DFT results

optB88-vdW//r2SCAN+rVV10 gives the reaction [C2H3O2]* + Ru(tmm)(CO)3 → [C2H3O2]Ru(tmm)(CO)2* + CO (Ru(tmm)(CO)3 = tricarbonyl(trimethylenemethane)ruthenium) at a full inhibitor layer of acetic acid (bound by AcOH + OH* → C2H3O2* + H2O; 5.4 per nm²), less one molecule per cell, on amorphous Al$_2$O$_3$ surface with an OH density of 7.2 nm⁻² (1.11 nm² cell) (remark: not checked against measurements; an unconfirmed saddle; one patch of a glass that a learned potential made; the reference layer relaxed to a lower form; the slab has a lower form) a ΔE$_{TS}$ (vs. separated reactants) of 1.14 eV and a barrier height measured from the adsorbed state of 1.91 eV. PBE0-D3(BJ)//ωB97X-D3(BJ) predicts that the gas-phase dissociation Cu(PMe3) → Cu + PMe3 (remark: not checked against measurements) has a BDE(0 K) of 0.87 eV. r2SCAN+rVV10 gives MoOCl$_4$/hydroxylated m-ZrO$_2$($\bar{1}$11), bridging OH density 4.5 nm⁻² (coverage 0.75 per nm², intact) (remark: a bond of the surface opens) a net charge of the adsorbed species by Bader partitioning of -0.42 e and an adsorption-induced vacuum level shift of 1.15 eV. ωB97M-V//ωB97X-D3(BJ) gives the gas-phase dissociative ionization e⁻ + InMe2(nBu) → InMe2 + nBu⁺ (rearranged) + 2 e⁻ (remark: not checked against measurements) a reaction threshold energy from thermochemistry at 0 K of 9.52 eV. r2SCAN ΔSCF on r2SCAN+rVV10 geometries predicts that a surface Al atom (bonded to 6 Ru and 4 Al, and to Al of the adsorbate; 0.1 Å below the adsorbate-free surface's top heavy atom) beside intact adsorbed AlEt3 on bare RuAl(110) (coverage 1.00 per nm²) (remark: its lab check passed, but had no case like this) has an Al 2p3/2 relative binding energy (substrate line set to zero) of 0.11 eV, an Al 2p3/2 core-level shift excluding final-state screening, relative to the same line of the substrate of 0.27 eV and a final-state contribution to the Al 2p3/2 core-level shift relative to the substrate peak of -0.16 eV. ωB97M-V//ωB97X-D3(BJ) predicts that gaseous W(NtBu)(NMe2) (name: (tert-butylimido)(dimethylamido)tungsten) (remark: a ground state's spin is unsure) has a weight of W-centered 6s orbitals in the relaxed anion's excess-electron orbital of 59 %, a weight of W-centered 5d orbitals in the relaxed anion's excess-electron orbital of 32 %, a portion of the geometry-optimised anion's extra-electron orbital falling outside the shells occupied in the free atoms of 5 % and an RMS radius of the excess-electron orbital in the relaxed anion of 2.1 angstrom. r2SCAN+rVV10 predicts that O-covered Ru(10$\bar{1}$0) at a coverage of 26.2 O atoms/nm², starting from the clean surface (0.92 nm² cell) (remark: a rebuilt layer, which a real surface needn't reach; r2SCAN+rVV10's magnetism here may be an artefact) has a mean net atomic charge (Bader) of added O with 3 Ru neighbours of -0.88 e and a mean O-Ru bond length for added O bonded to 3 Ru of 2.013 angstrom. LDA predicts that a single layer of Ga$_2$S$_3$ adopting an α-In$_2$Se$_3$-type lattice (in a form that is polar, but stacked as AbBaC, on its own relaxed lattice) (remark: not checked against measurements) has an energy relative to the polar form of 8.36 meV per 5-atom cell. LC-ωPBE-D3(BJ)/SMD//B3LYP-D4 with no outer waters predicts that the aqueous conversion of [Ni(C6H15NO3)(H2O)2]²⁺ (octahedral, triplet, ligand bound by 3 alcohol OH and 1 amine N, protonated at coordinated alcohol O ×3) to [Ni(C6H15NO3)(H2O)3]²⁺ (octahedral, triplet, ligand bound by 2 alcohol OH and 1 amine N, protonated at alcohol O and coordinated alcohol O ×2) (balanced by liquid water; ligand, in any protonation state: triethanolamine) (remark: not checked against measurements) has a standard Gibbs free energy change at 25 °C of 13.7 kJ/mol. ωB97M-V//ωB97X-D3(BJ) predicts that Br atom loss from gaseous AsClBr$_2$ to form AsClBr (remark: not checked against measurements) has a BDE(0 K) of 2.46 eV. LDA gives Ga and Lu co-doped wurtzite AlN (4.17% and 4.17% of cation sites, respectively) (stress-free, one quasi-random Al44Ga2Lu2N48 cell) an ε$_{11}$^S (static, ⊥ c) of 8.36 and a static dielectric constant along c at fixed strain of 9.90. LDA predicts that a 5-layer stack of BN in Ab Bc Cb Ac Cb stacking (sites lettered from the bottom, anions in capitals) (remark: not checked against measurements) has a valence band maximum with respect to the top-surface vacuum level of -5.985 eV and an E$_C$ − E$_{vac}$,top of -2.008 eV. ωB97M-V//ωB97X-D3(BJ) predicts that formation of the F⁺ fragment ion from gaseous BFI⁺ by neutral loss of BI (remark: not checked against measurements) has a dissociation energy (T = 0 K) of 15.72 eV. r2SCAN+SOC gives tetragonal NiZn (remark: not checked against measurements) a Fermi surface area (both spin channels included) of 31.1 Å⁻², a ⟨v$_F$⟩ of 8.33 ×10⁵ m/s and a density of states at the Fermi level of 0.273 states/(eV atom). transition-state theory on rev-vdW-DF2//r2SCAN+rVV10 gives MoO2Cl2 adsorbed on a full inhibitor layer of butylphosphonic acid (bound by BuPO3H2 + OH* → PC4H10O3* + H2O; 3.4 per nm²), less one molecule per cell, on amorphous SiO$_2$ surface with an OH density of 4.1 nm⁻² (1.45 nm² cell, gas at 10 Pa) (remark: not checked against measurements; one patch of a glass that a learned potential made; the slab has a lower form; with estimated vibrations) a log₁₀ of the equilibrium fractional surface coverage of the undissociated molecule at 400 °C, reactions excluded of -6.1. LDA on PBEsol geometries gives germanium atoms randomly occupying silicon lattice sites in NiSi$_2$ (Fm$\bar{3}$m, no. 225) (5.8 per 100 lattice sites, or 9% of the Si sites) a density of states at the Fermi level of 0.32 states/(eV atom). rev-vdW-DF2//r2SCAN+rVV10 predicts that HfCl$_4$ on the bare (110) surface of rutile TiO$_2$ (coverage 0.87 per nm², intact) (remark: not checked against measurements; depends on the slab's thickness; at best metastable, as a reacted form is lower in r2SCAN+rVV10) has an electronic adsorption energy ΔE$_{ads}$, exothermic negative of -1.80 eV. optB88-vdW//rev-vdW-DF2 predicts that the N(CH$_3$)$_2$-covered Si-terminated C49-TiSi$_2$(021) surface (cell axes a < c < b) (1.36 nm² cell) (remark: not checked against measurements) has an integral formation energy per adsorbate at 0.7 nm⁻² coverage, vs. CH$_4$(g), NH$_3$(g) and H$_2$(g) of 0.61 eV, an integral formation energy per adsorbate at 1.5 nm⁻² coverage, vs. CH$_4$(g), NH$_3$(g) and H$_2$(g) of 0.65 eV, an integral formation energy per adsorbate at 2.2 nm⁻² coverage, vs. CH$_4$(g), NH$_3$(g) and H$_2$(g) of 0.82 eV, an integral formation energy per adsorbate at 2.9 nm⁻² coverage, vs. CH$_4$(g), NH$_3$(g) and H$_2$(g) of 0.91 eV, an integral formation energy per adsorbate at 3.7 nm⁻² coverage, vs. CH$_4$(g), NH$_3$(g) and H$_2$(g) of 1.00 eV and an integral formation energy per adsorbate at 4.4 nm⁻² coverage, vs. CH$_4$(g), NH$_3$(g) and H$_2$(g) of 1.08 eV. r2SCAN+rVV10 gives (La + F)-doped rutile TiO$_2$ (8-f.u. cell, 1 Ti replaced with La, 1 O replaced with F) (lowest arrangement found, stress-free, space group P1) (remark: not checked against measurements; the rutile cell is partly reconstructed) an effective number of neighbours coordinating lanthanum of 5.7, a maximum displacement of lanthanum atoms from their ideal sites of 0.50 angstrom, a maximum displacement of oxygen atoms from their ideal sites of 0.51 angstrom and a maximum displacement of fluorine atoms from their ideal sites of 0.32 angstrom. r2SCAN+rVV10 gives Er-doped m-HfO$_2$ (P21/c), 6.25 cat% Er, with 1.56% compensating O vacancies (clamped to the polar phase's (001) plane at -2% biaxial strain, in its own lowest orientation, one quasi-random Hf30Er2O63 cell) a ρ of 10.331 g/cm³ and an effective frequency of the polar phonons of 361 cm^-1. r2SCAN+rVV10 predicts that Si(OEt)4 adsorbed on bare InP(110) (coverage 0.68 per nm², intact) has a min. d(O–In), adsorbate O to surface In of 2.40 angstrom, a largest-magnitude change in C-O bond length on adsorption (signed) of 0.036 angstrom and a largest-magnitude change in Si-O bond length on adsorption (signed) of 0.029 angstrom. r2SCAN ΔSCF on r2SCAN+rVV10 geometries predicts that a surface O atom (bonded to 2 Hf, and to Cl of the adsorbate; 0.1 Å above the adsorbate-free surface's top heavy atom) beside reacted Cl2 (split into Cl (on O) and Cl (on Hf)) on bare monoclinic HfO2(-111) (coverage 0.76 per nm²) (remark: its lab check passed, but had no case like this; other products may be lower) has an O 1s core-level shift excluding final-state screening, relative to the same line of the substrate of 1.63 eV. vdW-DF2 predicts that TiCp(OMe)3 adsorbed on bare Cu(111) (coverage 1.14 per nm², intact) (remark: the same calculation in r2SCAN+rVV10 missed its lab check) has an electronic adsorption energy ΔE$_{ads}$, exothermic negative of -0.69 eV. r2SCAN gives (111) cleavage through a layer of substitutional Pb on Si sites in Si (Fd$\bar{3}$m, no. 227) (1.95 Pb per nm² or 1 per 4 primitive cells of the plane, neutral cell, cut between atomic planes 2.36 Å apart, with Pb on the relaxed surface after cleaving) (remark: may depend on the slab's thickness; may be a surface state) an energy to raise an electron from the highest filled state to the vacuum level at the face with Pb of 4.37 eV.